First-principles data

CuRh5Sc2B2 (space group P4/mbm); r2SCAN meta-GGA; adsorption energy of CO by r2SCAN: -2.371 eV
Sc5Au4Tl (space group P4/mmm); r2SCAN meta-GGA (remark: −1.63 eV and −1.68 eV on other faces); adsorption energy of CO by r2SCAN: -3.91 eV
GaSb$_2$Te$_2$Cl$_4$ (10-1) surface (space group P-1), slab: large; r2SCAN meta-GGA; adsorption energy of CO by r2SCAN: -0.19 eV
Hf2TaB6 (space group P6/mmm), (11-21) surface; r2SCAN meta-GGA; adsorption energy of CO by r2SCAN: -1.50 eV
BaPtSi$_3$ (space group I4mm); r2SCAN meta-GGA; adsorption energy of CO by r2SCAN: -1.12 eV
Cu3Si (space group P63/mmc); r2SCAN meta-GGA; adsorption energy of CO by r2SCAN: -0.64 eV
Pd$_5$Si (space group C2/m); r2SCAN meta-GGA (remark: −1.67 eV and −1.91 eV on other faces); adsorption energy of CO by r2SCAN: -1.92 eV
TaFePt$_2$ (112) surface (space group I4/mmm), slab: large; r2SCAN meta-GGA; adsorption energy of CO by r2SCAN: -1.51 eV